Computed values

| Compound | Case | Theory | Remark | Result |
|---|---|---|---|---|
| amorphous 1:3:6 indium-gallium-zinc oxide | Zn atom (bonded to 4 O at 1.94 to 2.09 Å), non-defective cell, melt-quench realization 5 | r2SCAN with semicore states | such values missed their lab check; a learned potential made the glass | ⁶⁷Zn quadrupole coupling constant (C_Q) 17.3 MHz |
| amorphous gallium-zinc oxide (1:5 Ga:Zn) | Zn atom (bonded to 4 O; 2.80 Å from the defect) at interstitial H (charge +1; as a hydroxyl; nearest metals Zn at 2.5 Å, Zn at 2.5 Å, Zn at 2.6 Å, Zn at 2.8 Å and Zn at 2.9 Å) | HSE06 on r2SCAN geometries | such values missed their lab check; a learned potential made the glass; includes a lasting rearrangement of the glass | ⁶⁷Zn quadrupole coupling constant (C_Q) -12.4 MHz |
| amorphous 5:1:6 indium-gallium-zinc oxide | Zn atom (bonded to 4 O; 3.66 Å from the defect) at an O vacancy holding one H (charge +1; as H on metal; the missing O was bonded to 3 In and 1 Zn; nearest metals Zn at 2.0 Å, In at 2.3 Å, In at 2.4 Å, In at 2.8 Å and In at 2.8 Å) | HSE06 on r2SCAN geometries | such values missed their lab check; a learned potential made the glass; the sign means little, as η is near 1 | ⁶⁷Zn quadrupole coupling constant (C_Q) -18.0 MHz |
| amorphous indium-zinc oxide (1:2 In:Zn) | Zn atom (bonded to 4 O; to 5 O without the defect; 3.92 Å from the defect) at an O vacancy (charge +2; the missing O was bonded to 2 In and 2 Zn; nearest metals Zn at 1.9 Å, In at 1.9 Å, Zn at 2.0 Å, In at 2.5 Å and Zn at 3.0 Å) | HSE06 on r2SCAN geometries | such values missed their lab check; a learned potential made the glass | ⁶⁷Zn quadrupole coupling constant (C_Q) 27.0 MHz |
| amorphous gallium-zinc oxide (1:1 Ga:Zn) | Zn atom (bonded to 5 O; to 6 O without the defect; 3.68 Å from the defect) at interstitial H (charge -1; as H on metal; nearest metals Zn at 1.7 Å, Zn at 1.7 Å, Ga at 2.6 Å, Ga at 3.0 Å and Zn at 3.4 Å) | r2SCAN | such values missed their lab check; a learned potential made the glass; the structure isn't a minimum in HSE06; usually not the lowest form at this charge | ⁶⁷Zn quadrupole coupling constant (C_Q) -31.2 MHz; asymmetry η$_Q$ of the quadrupole coupling tensor 0.43 |
| amorphous 2:1:3 indium-gallium-zinc oxide | Zn atom (bonded to 5 O at 1.96 to 2.19 Å), non-defective cell, melt-quench realization 5 | LAK on r2SCAN geometries | such values missed their lab check; a learned potential made the glass | ⁶⁷Zn quadrupole coupling constant (C_Q) 7.4 MHz |
| amorphous 1:1:4 indium-gallium-zinc oxide | Zn atom (bonded to 4 O and 1 H; to 4 O without the defect; 1.71 Å from the defect) at an O vacancy with one H 3.0 Å away (charge -1; as H on metal; the missing O was bonded to 1 In and 2 Zn; the metals nearest to the vacant site are In at 1.5 Å, Zn at 1.7 Å, Zn at 2.6 Å, Ga at 3.1 Å and Zn at 3.1 Å) | r2SCAN | such values missed their lab check; a learned potential made the glass; metals trap two of the electrons, and in HSE06 such forms are almost never as stable as charge +1; the sign means little, as η is near 1 | ⁶⁷Zn quadrupole coupling constant (C_Q) -11.4 MHz; asymmetry η$_Q$ of the quadrupole coupling tensor 0.96 |
| amorphous indium-zinc oxide (1:3 In:Zn) | Zn atom (bonded to 3 O; to 4 O without the defect; 1.68 Å from the defect) at an O vacancy with one H 2.1 Å away (charge -1; as H on metal; the missing O was bonded to 2 In and 2 Zn; the metals nearest to the vacant site are Zn at 1.7 Å, In at 2.0 Å, Zn at 2.3 Å, In at 2.6 Å and Zn at 2.6 Å) | LAK on r2SCAN geometries | such values missed their lab check; a learned potential made the glass; it may ionize in a larger cell; metals trap two of the electrons, and in HSE06 such forms are almost never as stable as charge +1 | ⁶⁷Zn quadrupole coupling constant (C_Q) 15.8 MHz |